DFT results

WMo₂Se₆ (space group P6̄m2) by rev-vdW-DF2 => cell volume per atom 21.2 Å3/atom
NiAgIr3 (space group Cm) by GGA-PBEsol => cell volume per atom 13.9 Å3/atom